## amorphous multicomponent oxide with In, Ga and Zn cations in a mole ratio of 3:2:1, In atom (bonded to 5 O; 3.45 Å from the defect) at an O vacancy holding one H (charge -1; as H on metal; the missing O was bonded to 2 In and 2 Ga; nearest metals Ga at 2.0 Å, In at 2.1 Å, In at 2.2 Å, Ga at 2.2 Å and In at 3.5 Å)
r2SCAN results
remark: not checked against measurements; a learned potential made the glass; metals trap two of the electrons, and in HSE06 such forms are almost never as stable as charge +1; without the cell's charged background, about 0.2 eV higher per unit of positive charge; with the core hole its sign may differ
initial-state In 1s binding-energy shift (relative to its element's mean in the defect-free film): -0.53 eV
initial-state In 1s binding-energy shift (relative to the same atom without the defect): -0.29 eV

## clean TiN(100) surface, O atom (in C2F3O2; bonded to C, and to Ti of the surface; one of 2 alike) of reacted CF3COOH (split into C2F3O2 (on Ti) and H (on N)), coverage 0.86 per nm²
r2SCAN+rVV10 results
remark: other products may be lower
bond length O-C: 1.25 Å
bond length O-Ti (to the surface): 2.16 Å
height above the adsorbate-free surface's top heavy atom: 2.1 Å

## am-InGaZnO4, Ga atom (with a share of the trapped electrons; neighbours O at 1.92, 1.97 and 1.98 Å; nearest metal Ga at 2.60 Å; 2.16 Å from the defect) at an O vacancy holding one H (charge -1; as H on metal; the missing O was bonded to 1 In, 1 Ga and 1 Zn; nearest metals Zn at 2.0 Å, In at 2.1 Å, Ga at 2.2 Å, Ga at 2.6 Å and Ga at 2.9 Å)
r2SCAN results
remark: a learned potential made the glass; it may ionize in a larger cell; metals trap two of the electrons, and in HSE06 such forms are almost never as stable as charge +1
gain of s electrons in the atom's sphere (relative to the same atom without the defect): 0.16

## zircon (ZrSiO4), oxygen vacancy, charge 0, atom: Zr with 7 O at 2.11 to 2.28 Å, 2.3 Å from the defect
PBEsol ΔSCF on r2SCAN geometries results
remark: such values missed their lab check, which had only other elements
core-level Zr 3d binding-energy shift (relative to the perfect crystal): -0.48 eV

## Br⁺ fragment ion production via e⁻ + AsH2Br → AsH2 + Br⁺ + 2e⁻ in the gas phase
r2SCAN-D4//ωB97X-D3(BJ) results
remark: not checked against measurements
thermochemical threshold energy at 0 K: 14.44 eV

## splitting of chemisorbed SiBr3CH3 into adsorbed SiBr2CH3 and a bromine adatom on Si-terminated C54-type TiSi2(111)
rev-vdW-DF2 results
remark: this method missed its lab check
activation barrier from the adsorbed reactant: 0.49 eV
energy of the transition state relative to the gas-phase reactant: 0.01 eV

## Ge, substitutional beryllium impurity, charge -2, no free-carrier scattering, 1e20 defects/cm³
HSE06 (partly with r2SCAN force constants) + T-matrix and Boltzmann transport results
remark: the same calculation in r2SCAN missed its lab check on dopants that give free carriers; from a small supercell, whose images affect the defect strongly
mean phonon-defect scattering rate from the mass change alone (0.5 THz): 0.0078 ns⁻¹
mean phonon-defect scattering rate from the mass change alone (1 THz): 0.13 ns⁻¹
mean phonon-defect scattering rate from the mass change alone (1.5 THz): 0.70 ns⁻¹
mean phonon-defect scattering rate from the mass change alone (2 THz): 3.9 ns⁻¹
mean phonon-defect scattering rate from the mass change alone (3 THz): 28 ns⁻¹
mean phonon-defect scattering rate from the mass change alone (4 THz): 53 ns⁻¹

## an O vacancy with added H near the interface of amorphous HfO2 on amorphous SiO2, 0.3 Å into the amorphous HfO2 from interface 1
r2SCAN results
remark: one site in one model; its depth differs with its charge; the same calculation in HSE06 missed its lab check
transition level above valence band of amorphous HfO2 (+1/-1): 3.17 eV

## oxygen interstitial (O_i) in amorphous Ga-Zn oxide with Ga:Zn = 5:1, at a site where it rests at charge 0 as a peroxide ion, with O bonded to Ga at 1.82 Å, and O bonded to Zn at 1.92 Å, Ga at 1.92 Å
r2SCAN results
remark: a learned potential made the glass; not checked against measurements, and a related check on crystals missed; a single hole may be bound too weakly; one site in one model
transition level below conduction band (0/-1): 1.65 eV
transition level below conduction band (-1/-2): 1.45 eV
transition level above valence band (0/-1): 0.61 eV
transition level above valence band (-1/-2): 0.81 eV

## P at the Σ13 (31-40)[0001] symmetric tilt grain boundary in hcp Ru, one solute atom per 0.83 nm²
r2SCAN results
remark: not checked against measurements; the host has moments that may be an artifact
free-surface segregation energy from a substitutional site in bulk Ru (negative if bound) (solute at its most stable site on either fracture surface): -3.29 eV

## diamond cubic Si (Fd-3m), interstitial W, neutral, 1e20 defects/cm³
PBEsol (partly with r2SCAN force constants) + T-matrix and Boltzmann transport results
remark: the same calculation in r2SCAN missed its lab check; from a small supercell, whose images affect the defect strongly
lattice thermal conductivity at 300 K (free paths limited by boundaries to 20 nm): 9.33 W/(m K)
lattice thermal conductivity at 300 K (free paths limited by boundaries to 100 nm): 14.6 W/(m K)
lattice thermal conductivity at 300 K (free paths limited by boundaries to 1000 nm): 20.3 W/(m K)

## outward diffusion of B at the Ta(110) surface, 1.6 B atoms/nm², from its most stable site up to 2.15 Å deep to that on the surface
rev-vdW-DF2 results
remark: not checked against measurements
overall barrier (without zero-point energy): 1.03 eV
zero-point correction to the barrier: -0.04 eV
rate prefactor (300 °C): 9.7e+12 s⁻¹

## one Ag atom on free-standing monolayer 1H-WS2 with one S vacancy in the upper face, where it lands from above
r2SCAN+rVV10 results
Bader charge of Ag: 0.13 e
Hirshfeld moment of Ag: 0.08 μB
net spin moment: 1 μB
shortest Ag-W distance: 2.78 Å

## Pt (Fm-3m, cubic), B step (close-packed, with a triangular microfacet) on the (111) surface, unreconstructed, one layer high, from the vicinal (775) surface with terraces 15.2 Å wide
PBEsol results
remark: such dipoles came out smaller than the few measured ones
step dipole moment per period (positive if it lowers the work function): 0.152 D

## single Mo atom on S-deficient freestanding monolayer 1T-PtS2, with a closest pair of S atoms removed from the top and bottom surfaces
HSE06+rVV10 on r2SCAN+rVV10 geometries results
remark: the same calculation in r2SCAN+rVV10 missed its lab check; includes a lasting relaxation of the sheet; the empty opening is metastable
energy relative to the free atom (at the transition state for passing through): -3.06 eV
energy relative to an adatom on the pristine sheet (at the transition state for passing through): -1.59 eV

## gaseous Ti(iPr)(OMe)2, name: isopropyldimethoxotitanium
ωB97M-V//ωB97X-D3(BJ) results
remark: not checked against measurements
adiabatic ionization energy (the cation is rearranged): 6.11 eV